crystal, symmetry, system, method, remark, result
Hf₄RhIn, #123, -, DFT-HSE06, -, minimum optical phonon frequency ω_min at the Γ point (imaginary modes negative) 52.06 cm^-1
NaAgF₆, #148, "+2% strain along the [1-100] axis, no transverse cell relaxation", DFT-PBEsol, -, minimum optical phonon frequency ω_min at the Γ point (imaginary modes negative) 71.84 cm^-1; average ε∞ 2.689; zero-frequency electronic refractive index (directional average) 1.640
BaCa3O4, Cmmm, -, DFT-r2SCAN, -, minimum optical phonon frequency ω_min at the Γ point (imaginary modes negative) 97.04 cm^-1; average ε∞ 3.692; zero-frequency electronic refractive index (directional average) 1.921
orthorhombic copper germanate, -, -0.5% (001) biaxial strain, MACE-MPA-0+D3(BJ) (machine-learned potential), not the ground state, minimum optical phonon frequency ω_min at the Γ point (imaginary modes negative) 58.55 cm^-1
Zn2SnS4, I-4, on the lattice of Zn2SnSe4, DFT-PBEsol, -, minimum optical phonon frequency ω_min at the Γ point (imaginary modes negative) 90.79 cm^-1
VPd₂Au, #123, uniaxially strained by -0.75% along [100], DFT-r2SCAN, -, minimum optical phonon frequency ω_min at the Γ point (imaginary modes negative) 68.82 cm^-1
InSbSe₄, #12, -, optB88-vdW, -, minimum optical phonon frequency ω_min at the Γ point (imaginary modes negative) 47.89 cm^-1
Cu₂SiSe₃, #44, -, SevenNet-l3i5 (machine-learned potential), -, minimum optical phonon frequency ω_min at the Γ point (imaginary modes negative) 59.48 cm^-1
TaWTi2C4, Pmm2, -, DFT-PBEsol, -, minimum optical phonon frequency ω_min at the Γ point (imaginary modes negative) 47.47 cm^-1
LiIn₂BiS₂, #119, -, DFT-PBEsol, "metallic, and in good metals electrons carry most of the heat; the lattice part leaves out scattering by electrons, so may be too high", "minimum optical phonon frequency ω_min at the Γ point (imaginary modes negative) 19.16 cm^-1; lattice thermal conductivity at 300 K, averaged over x, y and z 2.309 W/m·K; in-plane (⊥ c) lattice thermal conductivity at 300 K 2.946 W/m·K; κL,c(300 K) 1.035 W/m·K; mean phonon thermal conductivity κph at 300 K, excluding phonon-isotope scattering 2.313 W/m·K"
Zn₂ScGa₃O₈, #166, -, DFT-r2SCAN, -, minimum optical phonon frequency ω_min at the Γ point (imaginary modes negative) 122.2 cm^-1
Na6AgAuO2, P-6m2, -, DFT-r2SCAN, -, minimum optical phonon frequency ω_min at the Γ point (imaginary modes negative) -37.19 cm^-1